Computed values

Ta4BTe5 (C2/m) by r2SCAN meta-GGA -> Vzz(B) -0.53 ×10²¹ V/m², boron electric field gradient (EFG) asymmetry parameter 0.27, magnitude of the B quadrupole coupling constant 0.518 MHz, position of the highest-frequency peak in the boron NQR spectrum 0.262 MHz